Simulation summary

crystal	symmetry	theory	result
MgAgAl	Amm2	DFT-r2SCAN	formation energy per atom -0.13 eV/atom
C18H15Cl6NO5	P1	r2SCAN+rVV10	C45 4.1 GPa; C46 -0.9 GPa; C56 -1.8 GPa
RbCdIn2Br5	I4/mcm	r2SCAN+rVV10	formation energy per atom -1.11 eV/atom
PbZnBP2O9	P-1	r2SCAN shifted to the HSE06 gap	computed excess of the optical onset over the energy gap 0.08 eV; direct optical absorption onset E_onset at 10 μm⁻¹ 7.00 eV; absorption coefficient at 589 nm from direct transitions 0.00 per μm; ideal PCE at 0.5 μm absorber thickness (direct transitions only) 8.7 %